Calculated properties

SrZrO2 (R3m); DFT-PBEsol; C33 100.0 GPa; C44 30.83 GPa; VRH Poisson's ratio 0.299; longitudinal wave speed cL in a polycrystal 5.124 km s⁻¹; vt (polycrystal) 2.745 km s⁻¹; Debye temperature (elastic) 343.6 K